Computed values

According to r²SCAN, a (10-10) slab of Al₅Mo [#182] (12.7 Å slab) has a DOS within ~0.2 eV of EF of 0.309 states/eV per atom.

At the r²SCAN level, a (110) slab of MoWGe₂Si₂ [#99] (9.3 Å slab) shows a DOS within ~0.2 eV of EF of 0.558 states/eV per atom.